hexagonal HfSnAs₂ (No. 187)
functional: r2SCAN
resistivity times mean free path along worst axis: 331 ×10⁻¹⁶ Ω m²

triclinic TlMn(SO₄)₂ (No. 2)
functional: r2SCAN+U
volume: 14.0 Å³ per atom

tetragonal AgIn₅Te₄Se₄ (No. 111)
functional: r2SCAN+rVV10
bulk over shear modulus: 2.18
longitudinal sound speed: 2.98 km/s
transverse sound speed: 1.59 km/s
mean sound speed: 1.78 km/s
Debye temperature: 167 K
minimum lattice thermal conductivity: 0.34 W/(m K)

RhPd4Pt4 (I4/mmm)
functional: r2SCAN
mean Bader basin volume (Rh): 13.7 Å³
mean Bader basin volume (Pd): 14.2 Å³
mean Bader basin volume (Pt): 16.1 Å³